F-43m CuBr(110) on F-43m GaAs(110) / r2SCAN+rVV10 (remark: not checked against measurements) / valence offset (film less substrate): 0.20 eV / conduction offset (film less substrate): 0.15 eV; vs measured: the interface of GaAs with CuBr: valence band offset = 0.85 eV (in size, photoemission), conduction band offset = 0.74 eV (in size, photoemission)
tetragonal K2UO4(001) covered by cubic TaN(100) / r2SCAN+rVV10 / shortest distance across: 1.97 Å / interface dipole: 1.05 eV
PdCu contact on In2AsP(001) / DFT-r2SCAN / interface energy: 0.11 J/m²
monoclinic LuNbO4(010)/orthorhombic Si2N2O(110) heterojunction / r2SCAN+rVV10 with HSE06 band edges / valence offset (film less substrate): -1.93 eV / conduction offset (film less substrate): -3.38 eV
CuZn(110) on ZrO2(110) (polar orthorhombic hafnia structure) / r2SCAN+rVV10 / spacing: 2.15 Å
β-Al0.5In0.5GaO3/β-Al0.25In0.25Ga1.5O3, coherently strained to (010)-oriented β-Ga2O3 / a dielectric-dependent hybrid with spin–orbit coupling (remark: this method failed a lab check: barrier for holes) / hole barrier from the first layer into the second: 0.205 eV
Nb6C5 contact on c-BN(110) / r2SCAN with HSE06 band edges (remark: this method failed its lab check) / electron barrier: 3.07 eV / hole barrier: 2.71 eV
tetragonal TaP(001) on cubic ZnS(100) / r2SCAN+rVV10 with HSE06 band edges (remark: this method failed a lab check: a barrier's change between two metals on one substrate) / electron barrier: 2.16 eV / hole barrier: 1.24 eV
tetragonal TaO2(100) on rhombohedral CuGaO2(11-20) / r2SCAN+rVV10 with HSE06 band edges (remark: this method failed a lab check: a barrier's change between two metals on one substrate) / electron barrier: 0.06 eV / hole barrier: 2.39 eV
SrTiO3/PbHf0.5Ti0.5O3 on SrTiO3(001) / a dielectric-dependent hybrid with spin–orbit coupling / hole barrier from the first layer into the second: -0.888 eV / calculated first layer's gap: 3.447 eV / calculated second layer's gap: 3.064 eV
P63/mmc V2AlC(0001) on Fd-3m ZnGa2O4(111) / r2SCAN+rVV10 with HSE06 band edges (remark: this method failed a lab check: a barrier's change between two metals on one substrate) / electron barrier: -0.13 eV / hole barrier: 4.55 eV
film of Rh(111) on YAlO3(100) / r2SCAN+rVV10 with HSE06 band edges / electron barrier: 3.74 eV
orthorhombic Ag2BaSnSe4(100) covered by marcasite-type NiSb2(110) / r2SCAN+rVV10 / shortest distance across: 2.37 Å / interface dipole: -0.06 eV
In0.375Ga0.625As0.625P0.375/In0.5625Ga0.4375P on In0.5625Ga0.4375P(001) / HSE06 with spin–orbit coupling / electron barrier from the first layer into the second: 0.224 eV / hole barrier from the first layer into the second: 0.364 eV / calculated first layer's gap: 1.228 eV / calculated second layer's gap: 1.816 eV
orthorhombic ScAlN2(100) [wurtzite (11-20)]/rhombohedral NiCl2(0001) heterojunction / r2SCAN+rVV10 with HSE06 band edges / valence offset (film less substrate): 2.54 eV / conduction offset (film less substrate): 2.51 eV
film of In(101) on NaCl(110) / r2SCAN+rVV10 with HSE06 band edges / electron barrier: 2.43 eV
SnS/Cu2WS4 van der Waals heterostructure / r2SCAN+rVV10 with HSE06 band edges / electron barrier from the lower sheet into the upper: 0.783 eV
c-BN(110) covered by monoclinic MoO2(10-1) / r2SCAN+rVV10 (remark: this method failed a lab check: work of separation) / work of separation: 0.57 J/m²
Fm-3m CdO(100) on F-43m ZnSe(110) / r2SCAN+rVV10 / work of separation: 0.59 J/m² / shortest distance across: 2.01 Å / interface dipole: -1.60 eV
orthorhombic NiGe(001) on cubic Li2Se(111) / r2SCAN+rVV10 with HSE06 band edges (remark: this method failed a lab check: a barrier's change between two metals on one substrate) / electron barrier: 1.95 eV / hole barrier: 1.72 eV
I-42d CuAlTe2(110) on F-43m CdSe(110) / r2SCAN+rVV10 (remark: this method missed its lab check) / conduction offset (film less substrate): 1.78 eV
film of RuAl(110) on Ta-terminated ε-TaN-type TaN(0001) / r2SCAN+rVV10 / spacing: 2.14 Å
cubic ZnSe(100) covered by orthorhombic Y3Ge5(011) / r2SCAN+rVV10 (remark: this method failed a lab check: work of separation) / work of separation: 1.25 J/m²
SrZr0.25Sn0.75O3/KTaO3, coherently strained to (001)-oriented KTaO3 / a dielectric-dependent hybrid with spin–orbit coupling (remark: this method failed a lab check: barrier for electrons) / electron barrier from the first layer into the second: -1.349 eV
monoclinic Y2SiO5(11-1)/SnSe(100) (Pnma) heterojunction / r2SCAN+rVV10 with HSE06 band edges / valence offset (film less substrate): -3.28 eV / conduction offset (film less substrate): 2.29 eV
IrSn on Ge(001) / r2SCAN with HSE06 band edges (remark: this method failed its lab check) / electron barrier: 0.66 eV / hole barrier: -0.01 eV
Ni2Si contact on Si(110), with In segregated at the interface / DFT-r2SCAN / interface energy: 1.07 J/m²
film of Sn(100) on SrF2(111) / r2SCAN+rVV10 with HSE06 band edges / electron barrier: 3.62 eV
tetragonal SnO2(110)/orthorhombic GeS(100) heterojunction / r2SCAN+rVV10 with HSE06 band edges / valence offset (film less substrate): -2.95 eV / conduction offset (film less substrate): -1.78 eV
hexagonal SrIn2P2(0001) covered by fcc Rh(111) / r2SCAN+rVV10 (remark: this method failed a lab check: work of separation) / work of separation: 2.88 J/m²
Cr3Si on Si(111), with segregated Ir / r2SCAN with HSE06 band edges (remark: this method failed its lab check) / electron barrier: 0.73 eV / hole barrier: 0.39 eV
ZrIr2 contact on AlP(001) / DFT-r2SCAN / interface energy: 0.72 J/m²